DFT results

sigma-5 (310)[001] symmetric tilt grain boundary in fcc Cu with Al impurity (substitutional at a Cu site 1.1 Å from the GB plane, one solute per 0.81 nm²) was studied in r2SCAN meta-GGA (remark: this method missed its lab check), where its segregation energy ΔE_seg from a bulk Cu substitutional site (negative if bound) equals 0.01 eV.